Calculated properties

Calculations on Cl<sub>2</sub>Zn (space group P3<sub>1</sub>21) with r²SCAN+rVV10 (remark: without LO-TO splitting) yield a highest zone-center phonon of 325 cm⁻¹.